With r2SCAN+U, we obtain for Mg10VO12 (No. 5) a computed E_gap of 1.46 eV.
Calculations on the Pt3AuSi(001) surface (No. 129) with r2SCAN yield an electron work function of 5.01 eV.
Calculations on BeGa2Se4 (No. 121) with r2SCAN+rVV10 yield a ρ_calc of 4.96 g/cm^3, a formation energy with respect to competing phases of -12 meV atom⁻¹ and a cohesive energy of the solid of 3.73 eV/atom.
With r2SCAN, we obtain for Ti2Os4SnSi (P4/mmm) a shear modulus of 144 GPa and a Young's modulus of 368 GPa.
With r2SCAN, we obtain for Cu3Cd2Zn2Al3Te8Se2 (No. 1) a formation energy from the elements of -0.52 eV/atom.
Calculations on the Na2BaTe2(01-13) surface (No. 164) with r2SCAN yield a specific surface energy of 0.30 J/m2.
With r2SCAN, we obtain for KSc21Zr4As20Te10 (C2/m) a net magnetic moment μ of 0.00 μB/atom.
Calculations on MnAu2TeO6 (No. 5) with r2SCAN+U yield a formation energy from the elements of -0.97 eV/atom.
With HSE06, we obtain for YCu3Ga2Rh2O12 (No. 201) a computed Eg (direct) of 1.23 eV and a computed band-gap energy (incl. SOC) of 1.12 eV.
With r2SCAN+rVV10, we obtain for the (001) surface of Cu3VTe4 (P-42m) an electron work function of 4.45 eV.
Calculations on ZnSn3O7 (No. 173) with r2SCAN yield a net magnetic moment μ of 0.00 μB/atom.
With r2SCAN, we obtain for Sc2GaAlTe6 (No. 31) a formation energy from the elements of -0.98 eV/atom.
With r2SCAN+rVV10, we obtain for InPaO3 (R3m) an atomic volume of 16.4 Å3/atom.
Calculations on Sr8Sn2Se3S (C2/m) with r2SCAN yield a bulk modulus of 34 GPa.
With r2SCAN+rVV10, we obtain for PbLaS (No. 129) a net magnetic moment μ of 0.00 μB/atom.
Calculations on Y4O5Te (No. 164) with the study of doping limits (r2SCAN, against HSE06's band edges) yield a p-type dopability limit above the valence band edge of -1.12 eV and a depth of the n-type pinning level below the bottom of the conduction band of -0.11 eV.